DFT results

Na$_3$Ba$_2$YbBiSb$_2$ (Amm2, orthorhombic), 121Sb Mössbauer spectroscopy by r²SCAN+rVV10 → Sb Mössbauer isomer shift with respect to InSb 1.30 mm/s, Sb quadrupole interaction eQV_zz -1.16 mm/s, Sb-site V$_{zz}$ 2.65 ×10²¹ V/m², asymmetry parameter of the electric field gradient at Sb 0.39
SnVSbO6 (P-31c), 121Sb Mössbauer spectrum by DFT (r2SCAN) → Sb Mössbauer isomer shift with respect to InSb 7.88 mm/s, Sb quadrupole interaction eQV_zz -1.42 mm/s, Sb-site V$_{zz}$ 3.24 ×10²¹ V/m², asymmetry parameter of the electric field gradient at Sb 0.01
Y$_4$Bi$_2$SbSe (P2/m, monoclinic), 121Sb Mössbauer spectroscopy by r²SCAN+rVV10 → Sb Mössbauer isomer shift with respect to InSb 1.63 mm/s, Sb quadrupole interaction eQV_zz -1.06 mm/s, Sb-site V$_{zz}$ 2.41 ×10²¹ V/m², asymmetry parameter of the electric field gradient at Sb 0.78
Cu$_5$Au$_6$Sb (P2/m, monoclinic), 121Sb Mössbauer spectroscopy by DFT (r2SCAN) → Sb Mössbauer isomer shift with respect to InSb -1.70 mm/s, Sb quadrupole interaction eQV_zz 2.48 mm/s, Sb-site V$_{zz}$ -5.65 ×10²¹ V/m², asymmetry parameter of the electric field gradient at Sb 0.74
LaCo$_2$SbN (Cmcm, orthorhombic), 121Sb Mössbauer spectroscopy by DFT (r2SCAN) → Sb Mössbauer isomer shift with respect to InSb 2.28 mm/s, Sb quadrupole interaction eQV_zz 1.04 mm/s, Sb-site V$_{zz}$ -2.36 ×10²¹ V/m², asymmetry parameter of the electric field gradient at Sb 0.69
CuPt-ordered InSb$_{0.5}$As$_{0.5}$, 121Sb Mössbauer spectroscopy by r²SCAN+rVV10 → Sb Mössbauer isomer shift with respect to InSb 0.63 mm/s, Sb quadrupole interaction eQV_zz -2.13 mm/s, Sb-site V$_{zz}$ 4.85 ×10²¹ V/m², asymmetry parameter of the electric field gradient at Sb 0.00
LiTa$_2$SbO$_8$ (Cmmm, orthorhombic), 121Sb Mössbauer spectroscopy by DFT (r2SCAN) → Sb Mössbauer isomer shift with respect to InSb 8.68 mm/s, Sb quadrupole interaction eQV_zz -5.51 mm/s, Sb-site V$_{zz}$ 12.6 ×10²¹ V/m², asymmetry parameter of the electric field gradient at Sb 0.06
Mg$_5$BiSb$_2$ (Immm, orthorhombic), 121Sb Mössbauer spectroscopy by r²SCAN+rVV10 → Sb Mössbauer isomer shift with respect to InSb 0.99 mm/s, Sb quadrupole interaction eQV_zz -4.94 mm/s, Sb-site V$_{zz}$ 11.3 ×10²¹ V/m², asymmetry parameter of the electric field gradient at Sb 0.38
Rh8GeSb2 (Immm), 121Sb Mössbauer spectrum by DFT (r2SCAN) → Sb Mössbauer isomer shift with respect to InSb 1.91 mm/s, Sb quadrupole interaction eQV_zz 4.52 mm/s, Sb-site V$_{zz}$ -10.3 ×10²¹ V/m², asymmetry parameter of the electric field gradient at Sb 0.68
CaAl$_2$Sb$_2$O$_7$ (R32, rhombohedral), 121Sb Mössbauer spectroscopy by DFT (r2SCAN) → Sb Mössbauer isomer shift with respect to InSb -2.16 mm/s, Sb quadrupole interaction eQV_zz 15.09 mm/s, Sb-site V$_{zz}$ -34.4 ×10²¹ V/m², asymmetry parameter of the electric field gradient at Sb 0.00
AgZnSb (C2/m), 121Sb Mössbauer spectrum by DFT (r2SCAN) → Sb Mössbauer isomer shift with respect to InSb 0.09 mm/s, Sb quadrupole interaction eQV_zz 4.53 mm/s, Sb-site V$_{zz}$ -10.3 ×10²¹ V/m², asymmetry parameter of the electric field gradient at Sb 0.12
Zn$_2$Sn$_2$SbAs$_3$ (C2, monoclinic), 121Sb Mössbauer spectroscopy by r²SCAN+rVV10 → Sb Mössbauer isomer shift with respect to InSb 0.14 mm/s, Sb quadrupole interaction eQV_zz 11.84 mm/s, Sb-site V$_{zz}$ -27.0 ×10²¹ V/m², asymmetry parameter of the electric field gradient at Sb 0.59
USb (R-3m), 121Sb Mössbauer spectrum by r²SCAN+rVV10 → Sb Mössbauer isomer shift with respect to InSb 1.28 mm/s, Sb quadrupole interaction eQV_zz 1.12 mm/s, Sb-site V$_{zz}$ -2.56 ×10²¹ V/m², asymmetry parameter of the electric field gradient at Sb 0.00
Ba6SbS4 (Cmcm), 121Sb Mössbauer spectrum by r²SCAN+rVV10 → Sb Mössbauer isomer shift with respect to InSb 1.04 mm/s, Sb quadrupole interaction eQV_zz 5.80 mm/s, Sb-site V$_{zz}$ -13.2 ×10²¹ V/m², asymmetry parameter of the electric field gradient at Sb 0.43
Sr$_2$LaSbO$_6$ (R$\bar{3}$, rhombohedral), 121Sb Mössbauer spectroscopy by DFT (r2SCAN) → Sb Mössbauer isomer shift with respect to InSb 8.10 mm/s, Sb quadrupole interaction eQV_zz 0.28 mm/s, Sb-site V$_{zz}$ -0.63 ×10²¹ V/m², asymmetry parameter of the electric field gradient at Sb 0.00
BaCaAg$_2$Sb$_2$ (P$\bar{3}$m1, trigonal), 121Sb Mössbauer spectroscopy by r²SCAN+rVV10 → Sb Mössbauer isomer shift with respect to InSb 1.51 mm/s, Sb quadrupole interaction eQV_zz 5.22 mm/s, Sb-site V$_{zz}$ -11.9 ×10²¹ V/m², asymmetry parameter of the electric field gradient at Sb 0.00